Computed values

bixbyite In2O3 (Ia-3), N on O's site next to Zn on In's site, in its lowest form at each charge by HSE06 (remark: the supercell may bias an open shell's anisotropy; not checked against measurements) => slope of the formation energy with tensile biaxial strain in the (001) plane (charge +3, Fermi level at the valence band top, minimum over orientations) -169 meV/%, slope of the formation energy with tensile biaxial strain in the (001) plane (charge +3, Fermi level at the valence band top, maximum over orientations) -44 meV/%, slope of the formation energy with tensile strain under uniaxial stress along [110] (charge +3, Fermi level at the valence band top, minimum over orientations) -82 meV/%, slope of the formation energy with tensile strain under uniaxial stress along [110] (charge +3, Fermi level at the valence band top, maximum over orientations) 12 meV/%
alpha-quartz SiO2, missing Si atom paired with a P atom occupying a Si lattice site, ground-state structure at each charge state q by HSE06 (remark: depends on the cell's size; the supercell may bias an open shell's anisotropy; not checked against measurements) => slope of the formation energy with tensile biaxial strain in the (001) plane (charge +1, Fermi level at the valence band top) 19 meV/%, slope of the formation energy with tensile strain under uniaxial stress along [100] (charge +1, Fermi level at the valence band top, minimum over orientations) -57 meV/%, slope of the formation energy with tensile strain under uniaxial stress along [100] (charge +1, Fermi level at the valence band top, maximum over orientations) 82 meV/%
beta-Ga2O3, Li atom occupying a Ga lattice site paired with a Be atom occupying a Ga lattice site, ground-state structure at each charge state q by r2SCAN (remark: the supercell may bias an open shell's anisotropy; not checked against measurements) => slope of the formation energy with tensile biaxial strain in the (001) plane (charge -2, Fermi level at the valence band top) 6 meV/%, slope of the formation energy with tensile strain under uniaxial stress along [100] (charge -2, Fermi level at the valence band top) -22 meV/%
m-HfO2, missing O atom paired with a Ca atom occupying a Hf lattice site, ground-state structure at each charge state q by r2SCAN (remark: the supercell may bias an open shell's anisotropy; not checked against measurements) => slope of the formation energy with tensile biaxial strain in the (001) plane (charge -1, Fermi level at the valence band top) -91 meV/%, slope of the formation energy with tensile strain under uniaxial stress along [100] (charge -1, Fermi level at the valence band top) -81 meV/%